DFT results

[r2SCAN ΔSCF] c-silicon, Te-Te pair (TeSi–TeSi), charge 0, atom: Te with 3 Si at 2.57 to 2.58 Å, part of the defect (remark: such values missed their lab check, which had only other elements; one k-point can split like atoms by about 0.3 eV): Te 3d initial-state CLS vs. Te_Si (q = +2) = -1.42 eV